Calculated properties

interstitial F at the coincidence interface of B20 CoSi(001) with Ru(0001), area per solute 0.96 nm², surface cell ratio 5:15, relative rotation 11.6°, residual Ru strain 2.5% / -1.4%
functional: DFT-r2SCAN
remark: not checked against measurements; an idealized interface, with no sites tried inside the Ru; r2SCAN probably overstates its magnetism; may not be fully relaxed; the host has moments that may be an artifact; the interface was relaxed in a higher electronic state
interstitial segregation energy from bulk CoSi at the lowest-energy segregation site (negative if exothermic): -2.83 eV

NH3(ads) on (CH3)3CN-precovered Mo(321) with a (CH3)3CN areal density of 3.0 × 10^14 cm⁻², slab area 1.67 × 10⁻¹⁴ cm² per cell
functional: RPBE//rev-vdW-DF2
remark: the same calculation in rev-vdW-DF2 missed its lab check on clean surfaces; the layer rearranges into a lower form than its reference; the search may have missed a lower arrangement of the layer
chemisorption or physisorption energy (negative if bound): -0.30 eV

the reaction HfCpCl3* + SiI3* → HfCpCl2* + SiClI3* on Si-terminated HfSi(210) (axes b < c < a)
functional: harmonic transition-state theory on RPBE//rev-vdW-DF2
remark: an adsorbate has partly split; the barrier may be too low, as DFT didn't follow the whole path
log10 k_fwd (s⁻¹ per site, unit coverages) at 200 °C: -1.3
log10 k_fwd (s⁻¹ per site, unit coverages) at 300 °C: 1.3
log10 k_fwd (s⁻¹ per site, unit coverages) at 400 °C: 3.1

C_Si–H complex near the SiO2/4H-SiC(11-20) interface, 2.3 Å into the 4H-SiC from interface 1
functional: DFT-HSE06
remark: one site in one model
net spin polarization N↑ − N↓ in charge state -1: 0.00 μ_B

La_Ru substitutional defect in amorphous Ru70Ta30, arithmetic mean over sites
functional: RPBE on r2SCAN geometries
remark: the same calculation in r2SCAN missed its lab check; a learned potential made the glass; some hops differ from the host atom's; only 1 site gave a value; sites were chosen for an easy hop of the host's atom
Ea(vacancy hop) − Ea(Ru self-hop), from barrier difference minus vacancy binding: -2.76 eV

gas-phase dissociative ionization e⁻ + Co(acac)(CO) → Co(acac) + CO⁺ + 2 e⁻, acac: acetylacetonato
functional: r2SCAN-D4//ωB97X-D3(BJ)
remark: not checked against measurements
0 K thermochemical limit for the reaction: 16.17 eV

hydroxylated wz-ZnO(0001) (5.6 μ-OH nm⁻²), C atom (bonded to 2 O, and to O of the surface) of intact adsorbed CO2, adsorbed at a surface density of 0.92 × 10¹⁴ per cm²
functional: r2SCAN on r2SCAN+rVV10 geometries
remark: the slab has an unscreened polarization field; a bond of the surface opens
ground-state QTAIM charge of C: 2.27 e

chlorine-on-oxygen substitutional defect in amorphous indium-gallium-zinc oxide (In:Ga:Zn molar ratio of 10:1:1), averaged across sites
functional: DFT-r2SCAN
remark: a learned potential made the glass; not checked against measurements; the sites that gave a value needn't be typical; some of the neutral vacancies are shallow in r2SCAN, and may ionise in a larger cell
Fermi level, counted upwards from the conduction band minimum, at which the ion takes two electrons and parts into a neutral O vacancy and a distant ion (charge +1): 0.69 eV